Simulation summary

According to r²SCAN, a Zn atom (neighbours O at 1.93, 1.96 and 1.98 Å; H at 1.80 Å; nearest metal Zn at 2.71 Å; 1.8 Å from the defect) at an O vacancy holding one H (charge +1; as H on metal; the missing O was bonded to 1 In, 1 Ga and 2 Zn; nearest metals Zn at 2.1 Å, Ga at 2.1 Å, In at 2.1 Å, Zn at 2.3 Å and Zn at 3.3 Å) in amorphous InGaZnO4 (remark: such values missed their lab check; a learned potential made the glass) has a quadrupole coupling C_Q of ⁶⁷Zn of 23.1 MHz and a field-gradient asymmetry η of 0.32.